Within HSE, the Heusler YPd2Sn (110) surface (9.5 Å thin film) (remark: doubtful: it includes the strain energy of another functional's geometry) is found to have a surface energy of 1.1 J/m².